Simulation summary

Calculations on the (10-10) surface of GaBiTe2 (R-3m) (6.3 Å film) with DFT (PBEsol) yield a workfunction of 4.35 eV. With HSE06 hybrid DFT, we obtain for the (110) facet of Nb2VAu (P4/mmm, tetragonal) (11.4 Å film) a workfunction of 4.39 eV. Calculations on the (100) facet of BaPtNiAl5 (Imm2, orthorhombic) (8.2 Å film) with HSE06 hybrid DFT yield a workfunction of 3.76 eV. With DFT (PBEsol), we obtain for a (110)-oriented slab of Ba5Mg4Ga (about 9 Å thick ({110} on the underlying cubic axes), with Ge for the outermost Ga) a workfunction of 2.61 eV.